Calculated properties

formula & space group & method & theoretical VBM–CBM gap [eV] \\
\hline
trigonal Ge$_4$PbC$_3$ & P3m1 & HISS+SOC & 0.00 \\
orthorhombic Pd$_2$CuSn & Fmmm & r²SCAN & 0.00 \\